First-principles data

Mo(P) Σ3 (111)/[1-10] symmetric tilt grain boundary, bcc Mo host with P at the boundary, one solute per 0.69 nm² of GB, occupying the Mo site that is most compressed | r2SCAN (remark: this method missed its lab check) | segregation energy relative to a substitutional site in bulk Mo (negative = favorable segregation): -1.79 eV